Task: estimate the PET-OMat-S (machine-learned potential) result for ScHfCu₂ (space group I4/mmm).
Answer: C44 53.53 GPa, Voigt-Reuss-Hill Poisson ratio ν_VRH 0.327, longitudinal acoustic velocity (polycrystalline average) 4.378 km/s, polycrystalline transverse sound velocity 2.222 km/s and Debye temperature (elastic) 288.3 K

Q: What does PBEsol+U give for Li₄AuNI₂ (space group Immm) (remark: doubtful)?
A: The hole effective mass m_h* harmonically averaged over directions is 0.706 m_e.

Q: What does HSE06+D3(BJ) give for LiYTe₂ (space group R3m)?
A: The lowest optical phonon frequency at Γ (imaginary shown as negative) is 18.11 cm-1.

Q: What does HISS+SOC give for Au₃Cu₅ (space group Cmmm)?
A: The volume is 14 Å³/atom.